Simulation summary

| Crystal | Symmetry | Functional | Result |
|---|---|---|---|
| CuAg$_3$Zn$_2$Ge$_2$Se$_8$ | C2 | r2SCAN meta-GGA | average distance between Ag and its 4 nearest neighbours 2.610 Å; average distance between Cu and its 4 nearest neighbours 2.430 Å |
| CuAg3Ge2S6 | P1 | r2SCAN meta-GGA | average distance between Ag and its 4 nearest neighbours 2.541 Å |
| CuAgHgSiSe$_2$Te$_2$ | Aem2 | r2SCAN meta-GGA | average distance between Ag and its 4 nearest neighbours 2.765 Å |
| LiAg$_3$Hg$_2$Si$_2$Se$_8$ | P1 | DFT (PBEsol) | average distance between Ag and its 4 nearest neighbours 2.602 Å |
| CuAgP$_2$Se$_2$ | Pmc2$_1$ | r2SCAN meta-GGA | average distance between Ag and its 4 nearest neighbours 2.570 Å |
| CuAg3Si2Se6 | P1 | r2SCAN meta-GGA | average distance between Ag and its 4 nearest neighbours 2.654 Å |
| Na3AgAl2B2S8 | C2 | DFT (PBEsol) | average distance between Ag and its 4 nearest neighbours 2.561 Å; average distance between Na and its 4 nearest neighbours 2.760 Å |